First-principles data

Task: estimate the PBEsol result for a single Mo adatom on Cu(111) with Pt in a quarter of its top layer (remark: not checked against measurements; the added element's arrangement is assumed).
Answer: hopping diffusion barrier in the easiest direction 0.222 eV

Q: What does RPBE give for a single Mn adatom on Ru(0001), with a full layer of H in fcc hollows (remark: the same calculation in r2SCAN+rVV10 missed its lab check on barriers)?
A: The hopping diffusion barrier in the easiest direction is 0.231 eV.

Q: What does PBEsol give for a single Ru adatom on W(110) with Ni in a quarter of its top layer (remark: not checked against measurements; the added element's arrangement is assumed)?
A: The hopping diffusion barrier in the easiest direction is 0.951 eV and the barrier for exchange with a surface atom is 1.202 eV.

Task: estimate the r2SCAN+rVV10 result for a single Cu adatom on Ta(110) with Ge in a quarter of its top layer (remark: not checked against measurements; a lower site may have been missed; the clean slab's structure differs between functionals; the added element's arrangement is assumed).
Answer: hopping diffusion barrier in the easiest direction 0.509 eV and barrier for exchange with a surface atom 0.473 eV

Task: estimate the RPBE result for a Ru monomer on Mo(100) (remark: the same calculation in r2SCAN+rVV10 missed its lab check on barriers).
Answer: hopping diffusion barrier in the easiest direction 1.071 eV, hopping diffusion barrier in the second easiest direction 1.074 eV and barrier for exchange with a surface atom 1.148 eV

Task: estimate the r2SCAN+rVV10 result for a single Zn atom adsorbed on Si(111) with a monolayer of H (one atop each top-layer Si atom) (remark: this method missed its lab check on barriers).
Answer: hopping diffusion barrier in the easiest direction 0.013 eV